First-principles data

According to r2SCAN+rVV10, the (100) surface of rock-salt HgO [Fm-3m] has a γ_surf of 0.8 J/m².

At the r2SCAN+rVV10 level, fcc copper(100) on rhombohedral CaSnF6(01-12), fit 3 (remark: this method failed a lab check: work of separation) shows an interface separation energy of 0.392 J/m².